{"compound": "clean anatase-TiO2(101) slab", "system": "surface Ti atom (bonded to 5 O, and to F of the adsorbate; 0.9 Å below the adsorbate-free surface's top heavy atom) beside intact adsorbed octafluorocyclobutane, coverage 0.86 per nm²", "method": "r²SCAN ΔSCF on r²SCAN+rVV10 geometries", "remark": "its lab check passed, but had no case like this; less sure for a transition metal in a compound", "Ti 2p3/2 core-level shift with respect to the substrate line [eV]": -0.08, "initial-state Ti 2p3/2 chemical shift referenced to the substrate signal [eV]": -0.32, "final-state contribution to the Ti 2p3/2 core-level shift relative to the substrate peak [eV]": 0.24}
{"compound": "bare TiN(100)", "system": "surface Ti atom (bonded to H and 5 N; 0.1 Å below the adsorbate-free surface's top heavy atom; one of 2 alike) beside intact adsorbed SiH3(NMe2), coverage 0.86 per nm²", "method": "RPBE ΔSCF on r²SCAN+rVV10 geometries", "remark": "its lab check passed, but had no case like this", "Ti 2p3/2 core-level shift with respect to the substrate line [eV]": 0.04}
{"compound": "bare C54-TiSi2(001)", "system": "surface Ti atom (bonded to 8 Si, and to N of the adsorbate; 0.1 Å above the adsorbate-free surface's top heavy atom) beside reacted ZrCp(NMe2)3 (split into C9H17N2Zr (on Si and Ti) and C2H6N (on Ti)), coverage 0.64 per nm²", "method": "r²SCAN ΔSCF on r²SCAN+rVV10 geometries", "remark": "its lab check passed, but had no case like this; the thin slab distorts; the surface is metastable, as it has a lower form; other products may be lower", "Ti 2p3/2 core-level shift with respect to the substrate line [eV]": 0.78, "initial-state Ti 2p3/2 chemical shift referenced to the substrate signal [eV]": 1.10, "final-state contribution to the Ti 2p3/2 core-level shift relative to the substrate peak [eV]": -0.32}